First-principles data

amorphous InGaZnO4 of low density (4.75 g/cm³), H atom (neighbours Ga at 1.56 Å (which has 3 O); nearest O at 2.70 and 2.84 Å) at an O vacancy holding one H (charge 0; as H on metal; the missing O was bonded to 2 In and 1 Ga; nearest metals Ga at 1.7 Å, In at 2.7 Å, Zn at 3.3 Å, Ga at 3.3 Å and In at 3.4 Å) | r2SCAN (remark: not checked against measurements; a learned potential made the glass) | isotropic hyperfine constant A_iso of ¹H: 3.7 MHz | principal ¹H hyperfine coupling constant of least magnitude: 2.7 MHz | principal value of A(¹H) with the second-largest magnitude: 3.1 MHz | largest-magnitude principal value of the ¹H hyperfine tensor: 5.2 MHz
amorphous In-Zn oxide (In:Zn = 1:5), H atom (neighbours Zn at 1.64 Å (which has 4 O), Zn at 1.78 Å (3 O); nearest O at 2.18 and 2.37 Å) with the most spin in its sphere at interstitial H (charge 0; as H on metal; nearest metals Zn at 1.6 Å, Zn at 1.8 Å, In at 2.7 Å, Zn at 2.9 Å and Zn at 2.9 Å) | r2SCAN (remark: a learned potential made the glass; the structure isn't a minimum in HSE06; this form is never the stable one in HSE06) | isotropic hyperfine constant A_iso of ¹H: 647 MHz | principal ¹H hyperfine coupling constant of least magnitude: 644 MHz | principal value of A(¹H) with the second-largest magnitude: 647 MHz | largest-magnitude principal value of the ¹H hyperfine tensor: 648 MHz
amorphous In-Ga-Zn-O (In:Ga:Zn = 5:1:3), H atom (neighbours In at 1.84 Å (which has 4 O), In at 1.91 Å (5 O); nearest O at 2.52 and 2.77 Å) at an O vacancy holding one H (charge 0; as H on metal; the missing O was bonded to 2 In, 1 Ga and 1 Zn; nearest metals In at 2.0 Å, In at 2.0 Å, In at 2.6 Å, In at 3.3 Å and Ga at 3.5 Å) | r2SCAN (remark: not checked against measurements; a learned potential made the glass; the structure isn't a minimum in HSE06; it may ionize in a larger cell; this form is never the stable one in HSE06) | isotropic hyperfine constant A_iso of ¹H: 31.3 MHz | principal ¹H hyperfine coupling constant of least magnitude: 29.9 MHz | principal value of A(¹H) with the second-largest magnitude: 30.2 MHz | largest-magnitude principal value of the ¹H hyperfine tensor: 33.7 MHz
amorphous In-Ga-Zn-O (In:Ga:Zn = 2:1:1), H atom (neighbours Zn at 1.73 Å (which has 4 O); nearest O at 2.36 and 2.38 Å) with the most spin in its sphere at interstitial H (charge 0; as H on metal; nearest metals Zn at 1.7 Å, In at 2.5 Å, Ga at 2.6 Å, In at 2.7 Å and In at 2.7 Å) | HSE06 on r2SCAN geometries (remark: a learned potential made the glass; this form is never the stable one in HSE06) | isotropic hyperfine constant A_iso of ¹H: 920 MHz | principal ¹H hyperfine coupling constant of least magnitude: 919 MHz | principal value of A(¹H) with the second-largest magnitude: 920 MHz | largest-magnitude principal value of the ¹H hyperfine tensor: 922 MHz
amorphous In-Ga-Zn-O (In:Ga:Zn = 1:3:2), H atom (neighbours Zn at 1.71 Å (which has 4 O), Zn at 1.86 Å (3 O); nearest O at 2.41 and 2.43 Å) with the most spin in its sphere at interstitial H (charge 0; as H on metal; nearest metals Zn at 1.7 Å, Zn at 1.9 Å, Zn at 2.7 Å, In at 2.8 Å and Zn at 2.8 Å) | LAK on r2SCAN geometries (remark: a learned potential made the glass; this form is never the stable one in HSE06) | isotropic hyperfine constant A_iso of ¹H: 793 MHz | principal ¹H hyperfine coupling constant of least magnitude: 791 MHz | principal value of A(¹H) with the second-largest magnitude: 793 MHz | largest-magnitude principal value of the ¹H hyperfine tensor: 795 MHz
amorphous Ga2O3, H atom (neighbours Ga at 1.75 Å (which has 4 O); nearest O at 2.03 and 2.21 Å) at interstitial H (charge 0; as H on metal; nearest metals Ga at 1.8 Å, Ga at 2.2 Å, Ga at 2.6 Å, Ga at 2.8 Å and Ga at 3.4 Å) | LAK on r2SCAN geometries (remark: a learned potential made the glass; this form is never the stable one in HSE06) | isotropic hyperfine constant A_iso of ¹H: 948 MHz | principal ¹H hyperfine coupling constant of least magnitude: 940 MHz | principal value of A(¹H) with the second-largest magnitude: 948 MHz | largest-magnitude principal value of the ¹H hyperfine tensor: 957 MHz
amorphous In-Ga-Zn-O (In:Ga:Zn = 5:1:6), H atom (neighbours In at 1.78 Å (which has 4 O); nearest O at 2.45 and 2.47 Å) at an O vacancy holding one H (charge 0; as H on metal; the missing O was bonded to 2 In and 2 Zn; nearest metals In at 2.0 Å, Zn at 2.0 Å, In at 2.2 Å, Zn at 2.7 Å and Ga at 3.6 Å) | r2SCAN (remark: not checked against measurements; a learned potential made the glass; this form is never the stable one in HSE06) | isotropic hyperfine constant A_iso of ¹H: 69.9 MHz | principal ¹H hyperfine coupling constant of least magnitude: 68.7 MHz | principal value of A(¹H) with the second-largest magnitude: 69.0 MHz | largest-magnitude principal value of the ¹H hyperfine tensor: 71.9 MHz
amorphous In-Ga-Zn-O (In:Ga:Zn = 1:1:2), H atom (neighbours Ga at 1.66 Å (which has 3 O), Zn at 1.70 Å (3 O); nearest O at 2.67 and 2.81 Å) at an O vacancy holding one H (charge 0; as H on metal; the missing O was bonded to 1 Ga and 2 Zn; nearest metals Ga at 1.8 Å, Zn at 2.1 Å, Zn at 2.7 Å, Zn at 2.8 Å and Zn at 3.7 Å) | r2SCAN (remark: not checked against measurements; a learned potential made the glass; it may ionize in a larger cell; this form is never the stable one in HSE06) | isotropic hyperfine constant A_iso of ¹H: 16.5 MHz | principal ¹H hyperfine coupling constant of least magnitude: 15.0 MHz | principal value of A(¹H) with the second-largest magnitude: 15.3 MHz | largest-magnitude principal value of the ¹H hyperfine tensor: 19.4 MHz
amorphous ternary oxide containing indium and gallium in a mole ratio of 1 to 1, H atom (neighbours In at 1.77 Å (which has 4 O), In at 1.91 Å (5 O); nearest O at 2.34 and 2.67 Å) at an O vacancy holding one H (charge 0; as H on metal; the missing O was bonded to 3 In and 1 Ga; nearest metals In at 1.6 Å, Ga at 2.2 Å, In at 2.3 Å, In at 3.3 Å and Ga at 3.6 Å) | HSE06 on r2SCAN geometries (remark: not checked against measurements; a learned potential made the glass; this form is never the stable one in HSE06) | isotropic hyperfine constant A_iso of ¹H: 12.3 MHz | principal ¹H hyperfine coupling constant of least magnitude: 10.8 MHz | principal value of A(¹H) with the second-largest magnitude: 11.4 MHz | largest-magnitude principal value of the ¹H hyperfine tensor: 14.7 MHz
amorphous ternary oxide containing gallium and zinc in a mole ratio of 5 to 1, H atom (no metal; nearest O at 2.62 and 2.70 Å; H at 0.746 Å) at an O vacancy holding two H (charge +1; as H2; the missing O was bonded to 3 Ga; nearest metals Ga at 1.7 Å, Ga at 2.6 Å, Ga at 2.8 Å, Ga at 2.9 Å and Ga at 3.4 Å) | r2SCAN (remark: not checked against measurements; a learned potential made the glass; this form is never the stable one in HSE06) | isotropic hyperfine constant A_iso of ¹H: 12 MHz | principal ¹H hyperfine coupling constant of least magnitude: 10.1 MHz | principal value of A(¹H) with the second-largest magnitude: 10.8 MHz | largest-magnitude principal value of the ¹H hyperfine tensor: 15.0 MHz
amorphous In-Ga-Zn oxide (In:Ga:Zn = 1:3:6), H atom (neighbours In at 1.78 Å (which has 4 O), Zn at 1.89 Å (3 O); nearest O at 2.44 and 2.50 Å) at an O vacancy holding one H (charge 0; as H on metal; the missing O was bonded to 2 In, 1 Ga and 1 Zn; nearest metals In at 1.9 Å, Zn at 2.0 Å, Ga at 2.6 Å, In at 2.6 Å and Zn at 3.0 Å) | HSE06 on r2SCAN geometries (remark: not checked against measurements; a learned potential made the glass; this form is never the stable one in HSE06) | isotropic hyperfine constant A_iso of ¹H: 12.9 MHz | principal ¹H hyperfine coupling constant of least magnitude: 11.8 MHz | principal value of A(¹H) with the second-largest magnitude: 12.2 MHz | largest-magnitude principal value of the ¹H hyperfine tensor: 14.7 MHz
amorphous ternary oxide containing gallium and zinc in a mole ratio of 1 to 5, H atom (neighbours Zn at 1.73 Å (which has 4 O), Zn at 1.79 Å (4 O); nearest O at 2.27 and 2.48 Å) with the most spin in its sphere at interstitial H (charge 0; as H on metal; nearest metals Zn at 1.7 Å, Zn at 1.8 Å, Zn at 2.4 Å, Zn at 2.7 Å and Zn at 3.4 Å) | HSE06 on r2SCAN geometries (remark: a learned potential made the glass; the structure isn't a minimum in HSE06; this form is never the stable one in HSE06) | isotropic hyperfine constant A_iso of ¹H: 743 MHz | principal ¹H hyperfine coupling constant of least magnitude: 740 MHz | principal value of A(¹H) with the second-largest magnitude: 743 MHz | largest-magnitude principal value of the ¹H hyperfine tensor: 745 MHz
amorphous ternary oxide containing indium and zinc in a mole ratio of 1 to 3, H atom (neighbours Zn at 1.65 Å (which has 3 O); nearest O at 2.73 and 2.78 Å) at an O vacancy holding one H (charge 0; as H on metal; the missing O was bonded to 2 In and 2 Zn; nearest metals Zn at 2.0 Å, In at 2.1 Å, In at 2.4 Å, Zn at 3.0 Å and Zn at 3.1 Å) | HSE06 on r2SCAN geometries (remark: not checked against measurements; a learned potential made the glass; this form is never the stable one in HSE06) | isotropic hyperfine constant A_iso of ¹H: 102 MHz | principal ¹H hyperfine coupling constant of least magnitude: 98.0 MHz | principal value of A(¹H) with the second-largest magnitude: 99.0 MHz | largest-magnitude principal value of the ¹H hyperfine tensor: 109 MHz
amorphous In-Ga-Zn-O (In:Ga:Zn = 3:1:2), H that isn't a hydroxyl's at an O vacancy holding one H (charge 0; with one electron trapped on metals) | LAK on r2SCAN geometries (remark: not checked against measurements; a learned potential made the glass; such forms are almost never the stable ones; most sites may ionize in a larger cell) | ¹H hyperfine Fermi contact term (4-site average): 55 MHz | isotropic part of the hydrogen-1 hyperfine tensor (lowest of 4 sites): 21 MHz | maximum isotropic hfc constant for ¹H (4 sites): 92 MHz | standard deviation (1σ) of the ¹H isotropic hyperfine coupling constant over 4 sites: 29 MHz
amorphous Ga-Zn oxide (Ga:Zn = 1:1), H atom (neighbours Zn at 1.58 Å (which has 3 O), Zn at 1.71 Å (4 O); nearest O at 2.51 and 2.73 Å) at an O vacancy holding one H (charge 0; as H on metal; the missing O was bonded to 1 Ga and 2 Zn; nearest metals Zn at 1.5 Å, Zn at 2.1 Å, Ga at 2.7 Å, Ga at 3.0 Å and Ga at 3.4 Å) | LAK on r2SCAN geometries (remark: not checked against measurements; a learned potential made the glass; this form is never the stable one in HSE06) | isotropic hyperfine constant A_iso of ¹H: 9.9 MHz | principal ¹H hyperfine coupling constant of least magnitude: 8.7 MHz | principal value of A(¹H) with the second-largest magnitude: 9.2 MHz | largest-magnitude principal value of the ¹H hyperfine tensor: 11.8 MHz